Simulation summary

AlN:Tl (P63mc, [Tl] = 1.3×10²¹ cm⁻³, 2.78% of Al sites), periodic dopants in charge state q = 0, undoped lattice parameters from r2SCAN, w/o SOC / DFT (r2SCAN) (remark: not checked against measurements) / shift of the valence band edge on doping (aligned at the host's cores) 0.041 eV / spectral weight kept by the valence band edge 83 % / share of the valence band edge on Tl 3.5 % / shift of the conduction band edge on doping (aligned at the host's cores) -0.772 eV / spectral weight kept by the conduction band edge 54 % / share of the conduction band edge on Tl 31 %
2H-MoSe2:O (P63/mmc, [O] = 6.7×10²⁰ cm⁻³, 2.08% of Se sites), bulk layered host at its undoped r2SCAN+rVV10 lattice constants, regularly spaced neutral dopants, without spin-orbit effects / TASK on r2SCAN+rVV10 geometries (remark: not checked against measurements) / shift of the valence band edge on doping (aligned at the host's cores) 0.040 eV / spectral weight kept by the valence band edge 96 % / share of the valence band edge on O 1.3 % / shift of the conduction band edge on doping (aligned at the host's cores) 0.037 eV / spectral weight kept by the conduction band edge 87 % / share of the conduction band edge on O 0.4 %
GaAlAs2:Cd (P-4m2, [Cd] = 6.8×10²⁰ cm⁻³, 6.25% of Ga sites), ordered alloy, neutral dopants in a periodic supercell, undoped r2SCAN lattice parameters, without SOC / HSE06 on r2SCAN geometries (remark: not checked against measurements) / shift of the valence band edge on doping (aligned at the host's cores) 0.133 eV / spectral weight kept by the valence band edge 92 % / share of the valence band edge on Cd 3.2 % / shift of the conduction band edge on doping (aligned at the host's cores) 0.074 eV / spectral weight kept by the conduction band edge 88 % / share of the conduction band edge on Cd 0.4 %
InSb (F-43m) with Bi on 3.12% of the Sb sites (4.5×10²⁰ cm⁻³), periodic array of neutral dopants, at the undoped r2SCAN+rVV10 lattice, no spin-orbit coupling / DFT (r2SCAN) (remark: not checked against measurements) / shift of the valence band edge on doping (aligned at the host's cores) 0.015 eV / spectral weight kept by the valence band edge 100 % / share of the valence band edge on Bi 2.6 % / shift of the conduction band edge on doping (aligned at the host's cores) -0.025 eV / spectral weight kept by the conduction band edge 99 % / share of the conduction band edge on Bi 1.4 %